Simulation summary

PBEsol ΔSCF on r2SCAN+rVV10 geometries run on NiSi(010) (clean surface, Pnma indexing, b = shortest axis), surface Si atom (bonded to 4 Ni and Si, and to N of the adsorbate; 0.2 Å above the adsorbate-free surface's top heavy atom) beside intact adsorbed SiMe3(NHSiMe3), coverage 0.44 per nm² (remark: its lab check passed, but had no case like this; the thin slab distorts; the surface is metastable, as it has a lower form; at best metastable, as a reacted form is lower) finished: core-level Si 2p3/2 binding energy (from the Fermi level, calibrated to one measured line) = 100.15 eV, core-level Si 2p3/2 binding-energy shift (relative to the substrate's own line) = 0.38 eV